* a-InGaZnO (In:Ga:Zn = 2:1:2), In atom (bonded to 6 O; 2.65 Å from the defect) at interstitial H (charge -1; as a hydroxyl; nearest metals In at 2.6 Å, Zn at 2.6 Å, Zn at 2.6 Å, In at 2.7 Å and In at 2.8 Å): LAK on r2SCAN geometries (remark: such values missed their lab check, which had only other elements; a learned potential made the glass; it may ionize in a larger cell; metals trap two of the electrons, and in HSE06 such forms are almost never as stable as charge +1) ¹¹⁵In nuclear quadrupole coupling constant (C_Q) 230 MHz
* amorphous In-Ga oxide (In:Ga = 1:1), In atom (bonded to 5 O; 3.81 Å from the defect) at an O vacancy (charge 0; the missing O was bonded to 1 In and 2 Ga; nearest metals Ga at 1.4 Å, In at 1.9 Å, Ga at 2.2 Å, In at 3.6 Å and Ga at 3.7 Å): HSE06 on r2SCAN geometries (remark: such values missed their lab check, which had only other elements; a learned potential made the glass) ¹¹⁵In nuclear quadrupole coupling constant (C_Q) 219 MHz
* amorphous In-Ga-Zn oxide (In:Ga:Zn = 1:2:1), In atom (bonded to 6 O; 3.53 Å from the defect) at an O vacancy (charge 0; the missing O was bonded to 1 In, 1 Ga and 1 Zn; nearest metals In at 1.3 Å, Ga at 1.7 Å, Zn at 3.2 Å, In at 3.4 Å and Zn at 3.5 Å): LAK on r2SCAN geometries (remark: such values missed their lab check, which had only other elements; a learned potential made the glass; includes a lasting rearrangement of the glass) ¹¹⁵In nuclear quadrupole coupling constant (C_Q) 223 MHz
* amorphous In-Ga oxide (In:Ga = 2:1), In atom (with a share of the trapped electrons; neighbours O at 2.17, 2.20, 2.23 and 2.44 Å; nearest metal In at 2.83 Å; 1.68 Å from the defect) at an O vacancy (charge 0; the missing O was bonded to 2 In and 1 Ga; nearest metals In at 1.7 Å, In at 1.9 Å, Ga at 2.0 Å, In at 3.6 Å and In at 3.8 Å): HSE06 on r2SCAN geometries (remark: such values missed their lab check, which had only other elements; a learned potential made the glass) ¹¹⁵In nuclear quadrupole coupling constant (C_Q) -202 MHz, electric field gradient asymmetry parameter 0.64
* a-InGaZnO (In:Ga:Zn = 3:2:1), In atom (bonded to 6 O at 2.09 to 2.28 Å), defect-free, quenched sample 3: r2SCAN with semicore states (remark: such values missed their lab check, which had only other elements; a learned potential made the glass; the sign means little, as η is near 1) ¹¹⁵In nuclear quadrupole coupling constant (C_Q) 107 MHz
* indium gallium oxide (amorphous, 1 In per 2 Ga), In atom (bonded to 6 O at 2.09 to 2.26 Å), defect-free, quenched sample 6: LAK on r2SCAN geometries (remark: such values missed their lab check, which had only other elements; a learned potential made the glass) ¹¹⁵In nuclear quadrupole coupling constant (C_Q) 153 MHz
* amorphous In₂O₃ (a-In₂O₃), In atom (bonded to 6 O; 3.71 Å from the defect) at an O vacancy (charge +2; the missing O was bonded to 4 In; nearest metals In at 2.2 Å, In at 2.6 Å, In at 2.7 Å, In at 2.8 Å and In at 3.6 Å): HSE06 on r2SCAN geometries (remark: such values missed their lab check, which had only other elements; a learned potential made the glass; includes a lasting rearrangement of the glass) ¹¹⁵In nuclear quadrupole coupling constant (C_Q) 289 MHz
* indium zinc oxide (amorphous, 5 In per 1 Zn), In atom (bonded to 5 O; 3.99 Å from the defect) at interstitial H (charge -1; as H on metal; nearest metals In at 1.9 Å, In at 2.0 Å, In at 2.9 Å, Zn at 3.1 Å and Zn at 3.4 Å): DFT-r2SCAN (remark: such values missed their lab check, which had only other elements; a learned potential made the glass; usually not the lowest form at this charge; the sign means little, as η is near 1) ¹¹⁵In nuclear quadrupole coupling constant (C_Q) 144 MHz, electric field gradient asymmetry parameter 0.92